Calculated properties

## CaIn2O4 (space group Fd-3m), -1.2% biaxial strain in the (001) plane
HSE06 hybrid DFT results
remark: without LO-TO splitting
top optical phonon: 610 cm-1

## tetragonal TiTaMo2Ge2 (space group P4mm)
r2SCAN meta-GGA results
remark: without LO-TO splitting
top optical phonon: 274 cm-1

## tetragonal AgIn2PSe2 (space group I-4m2), -0.5% (001) biaxial strain
HSE06 hybrid DFT results
remark: without LO-TO splitting
top optical phonon: 322 cm-1

## beta-zirconium monosilicide (space group Cmcm)
MACE-MPA-0 (machine-learned potential) results
remark: without LO-TO splitting
top optical phonon: 356 cm-1

## orthorhombic La2Ag4ZnIn3 (space group Amm2), [100], [010] shear strain component = +4.5%
PET-OMAD-S (machine-learned potential) results
remark: without LO-TO splitting
top optical phonon: 220 cm-1

## monoclinic Ti2MoZr6N3 (space group C2/m), uniaxial strain ∥ [010]: -3%
r2SCAN meta-GGA results
remark: without LO-TO splitting
top optical phonon: 665 cm-1

## cubic Ti3GaB (space group Pm-3m)
optB88-vdW results
remark: without LO-TO splitting
top optical phonon: 708 cm-1

## trigonal Ti3VGa2N2 (space group P3m1)
r2SCAN meta-GGA results
remark: without LO-TO splitting
top optical phonon: 610 cm-1